Calculated properties

C12H26Br2N2O2 (P-1, no. 2) | r²SCAN+rVV10 | mean Bader charge (C) 0.19 e | mean Bader charge (H) 0.15 e | mean Bader charge (O) -1.19 e | mean Bader charge (N) -1.12 e | mean Bader charge (Br) -0.73 e